## W [Im-3m], step along [1-11] on the (110) surface, unreconstructed, one layer high
LDA on rescaled PBEsol geometries results
remark: the same calculation in r2SCAN+rVV10 missed its lab check
step formation energy per length (extrapolated to an isolated step from terraces 6.4 to 14.2 Å wide): 205.7 meV/Å

## ZB indium monophosphide, germanium replacing phosphorus, defect charge of -1
DFT (PBEsol) results
distance from Ge to In (the 4 nearest In): 2.56 Å
stretching force constant between Ge and In (the 4 nearest In): 7.1 eV/Å²

## PdLi [P-6m2, #187], grain-boundary-free, perfectly rough surfaces (p = 0), orientationally averaged
PBEsol + a Boltzmann size-effect model results
remark: not checked against measurements; its bulk resistivity comes from a calculation that missed its lab check
square-wire resistivity at 295 K (5 nm wide): 38.5 μΩ cm
square-wire resistivity at 295 K (10 nm wide): 21.8 μΩ cm
square-wire resistivity at 295 K (20 nm wide): 13.3 μΩ cm
square-wire resistivity at 295 K (50 nm wide): 8.07 μΩ cm

## gaseous Ru(dmp)3, dmp: 3-dimethylaminopropyl
ωB97M-V//PBE0-D3(BJ) results
ground-state spin multiplicity: 2

## the gas-phase dissociative electron attachment e⁻ + PdOF → PdO⁻ + F
CCSD(T)//ωB97X-D3(BJ) results
remark: not checked against measurements
thermochemical threshold energy at 0 K: 2.08 eV

## Si [Fd-3m], C on Si's site at the 90° Shockley partial, Burgers vector 1/6⟨112⟩, line along ⟨110⟩, glide plane (111), core structure: glide set, with the single-period reconstruction, one defect per 15.4 Å of line
r2SCAN meta-GGA results
remark: this method missed its lab check
binding energy to the dislocation (positive if they attract, Fermi level 0.08 eV above the valence band): 0.94 eV
binding energy to the dislocation (positive if they attract, Fermi level 0.59 eV above the valence band): 0.94 eV

## gaseous RuF3(NH2), name: amidotrifluororuthenium
ωB97X-D3(BJ) results
remark: a ground state's spin is unsure
zero-point energy: 0.878 eV
lowest harmonic wavenumber: 66 cm-1
highest harmonic wavenumber: 3676 cm-1

## Ge-H scission by F⁻(aq) (SiGe model cluster: Ge(SiH3)(OH)2-H), plus 3 explicit H2O, etchant conc. 1 M, proceeding associatively
PBE0-D3(BJ)/SMD//B3LYP-D4 results
remark: this method missed its lab check; in ωB97M-V/SMD it lies below a neighboring minimum, so is no barrier from that side
Gibbs energy of the third transition state relative to the separated reactants (H transfer, 25 °C): 123.6 kJ/mol

## Cl atom adsorbed on the clean Ni(111) surface, surface concentration 1.20E14 cm-2
vdW-DF2 results
remark: the same calculation in r2SCAN+rVV10 missed its lab check
adsorption energy (negative if bound): -3.09 eV
adsorption energy (against half a free Cl2 molecule): -1.95 eV

## clean cubic TaN(100) in a distorted geometry, surface Ta atom (bonded to 5 N, and to O of the adsorbate; 0.1 Å below the adsorbate-free surface's top heavy atom; Ta-N 1.96 to 2.72 Å, Ta-adsorbate O 1.92 Å) beside reacted O3 (split into 3 × O (on Ta)), areal coverage of 0.65 per square nanometer
PBEsol ΔSCF on r2SCAN+rVV10 geometries results
remark: its lab check passed, but had no case like this; the thin slab distorts; the surface is metastable, as it has a lower form; the slab is probably too thin, so it may be 0.4 eV off; other products may be lower
core-level Ta 4f7/2 binding-energy shift (relative to the substrate's own line): 0.13 eV

## germanium-I, silicon at a substitutional site paired with hydrogen at an interstitial site, at the measured lattice, charge +1, C3v symmetry, local vibrational mode: the 4th highest of 4
r2SCAN meta-GGA results
harmonic wavenumber: 334 cm-1
harmonic wavenumber (D in place of the defect's H): 334 cm-1
harmonic wavenumber (³⁰Si in place of ²⁸Si at the defect's Si): 325 cm-1

## YRuGa3 [Pm-3m], r2SCAN structure
r2SCAN + SOC + Boltzmann transport with a constant mean free path results
remark: the same calculation in r2SCAN missed its lab check; the mean Hall coefficient's sign depends on the scattering that is assumed
ordinary weak-field Hall coefficient at 295 K (negative if electron-like): 2.29 ×10⁻¹⁰ m³/C

## amorphous oxide with a metal composition of In:Ga:Zn = 3:1:2, Ga atom (bonded to 4 O; 3.50 Å from the defect) at an O vacancy holding one H (charge +1; as H on metal; the missing O was bonded to 2 In and 1 Ga; nearest metals Ga at 1.8 Å, In at 2.2 Å, In at 2.4 Å, Ga at 3.4 Å and Zn at 3.5 Å)
HSE06 on r2SCAN geometries results
remark: such values missed their lab check; a learned potential made the glass; the sign means little, as η is near 1
quadrupole coupling C_Q of ⁷¹Ga: -11.9 MHz

## indium gallium zinc oxide [P2/m, #10], silicon replacing gallium paired with silicon replacing gallium, Ga and Zn ordered in rows, charge +2, atom: O with 1 Si at 1.63 Å and 2 Zn at 2.00 Å, 1.6 Å from the defect
r2SCAN ΔSCF results
remark: such values missed their lab check
core-level O 1s binding-energy shift (relative to the same site in the perfect crystal): 1.19 eV
core-level O 1s binding-energy shift (relative to the mean over O's sites in the perfect crystal): 1.27 eV
initial-state part of the O 1s shift (relative to the same site in the perfect crystal): 0.69 eV
final-state (screening) part of the O 1s shift (relative to the same site in the perfect crystal): 0.50 eV

## D019 Ir3Mo, r2SCAN-relaxed structure
r2SCAN + SOC results
mean Fermi velocity: 5.26 ×10⁵ m/s

## bare Ru(0001), reaction RuCp2 → C10H9Ru* + H* (by C-H scission; RuCp2 = bis(cyclopentadienyl)ruthenium) at a full inhibitor layer of pyridine (bound by pyridine → pyridine*; 2.5 per nm²), 1.57 nm² cell
r2SCAN+rVV10 results
remark: not checked against measurements; the inhibitors move aside, over an unknown barrier
transition-state energy (relative to the separated reactants): 0.48 eV
activation barrier (from the adsorbed state): 1.28 eV
shift of the transition-state energy by the inhibitor (inhibited less uninhibited surface, each at its best site): 2.56 eV
reaction energy (from the separated reactants to the adsorbed products): -0.41 eV

## gaseous SiCl2(C2H4), name: dichloro(ethylene)silicon
ωB97M-V without VV10//ωB97X-D3(BJ) results
dipole moment: 1.28 D

## product complex of the gas-phase reaction Al(CH3CH(CH3)O)(CH3)2 + Si(OH)(NH2)3 → Al(OSi(NH2)3)(CH3)2 + CH3CH(CH3)OH, singlet; second reactant: a molecular model of a silanol on nitride; surface modeled: silicon nitride
PW6B95-D3(BJ)//ωB97X-D3(BJ) results
remark: not checked against measurements
enthalpy at 298 K relative to the separated reactants: -145.3 kJ/mol

## scandium-doped wurtzite GaN (33.3% of cation sites), (0001) film, biaxial strain ε = -2%, one Ga32Sc16N48 quasirandom cell, no domain walls
r2SCAN+rVV10 results
clamped-ion piezoelectric constant e33: -1.00 C/m²
internal-strain part of the piezoelectric constant e33: 2.09 C/m²
clamped-ion elastic constant C33: 385 GPa

## 4H-carborundum [P63mc, #186], gold replacing carbon, lattice site of multiplicity 2 and Wyckoff letter b, bonded to 4 Si, bond lengths averaging 1.88 Å
r2SCAN with HSE06 band edges results
remark: a further charge may be stable
highest stable charge: 3 e
lowest stable charge: -1 e

## non-crystalline SiO2 with 4.1 surface OH groups per square nanometer, Mo(CO)6 adsorbed on a full inhibitor layer of (dimethylamino)trimethylsilane (bound by SiMe3(NMe2) + H* → SiC3H9* + C2H7N; 2.8 per nm²), less one molecule per cell,, 1.45 nm² surface unit cell
transition-state theory on rev-vdW-DF2//r2SCAN+rVV10 results
remark: not checked against measurements; one patch of a glass that a learned potential made; the slab has a lower form; with estimated vibrations
Arrhenius activation energy of molecular desorption (250 °C): 0.39 eV
log10 of the rate constant of molecular desorption in s⁻¹ (150 °C): 11.8
log10 of the rate constant of molecular desorption in s⁻¹ (250 °C): 12.7

## rutile (001) TiO2/SiO2 SL, 1 and 3 cation planes in turn, stress-free, space group Cmmm
HSE06 on r2SCAN+rVV10 geometries results
remark: not checked against measurements
calculated band gap: 3.6 eV

## the gas-phase dissociative ionization e⁻ + Ta(allyl)Cl4 → Ta(allyl)Cl3 + Cl⁺ + 2 e⁻
PBE0-D3(BJ)//ωB97X-D3(BJ) results
remark: not checked against measurements
thermochemical threshold energy at 0 K: 16.25 eV

## reaction Mo(PhEt)* → Mo* + PhEt* on Mo(110), PhEt: ethylbenzene
rev-vdW-DF2 results
remark: this method puts whole depositions too far uphill
reaction energy (each species adsorbed separately): 0.02 eV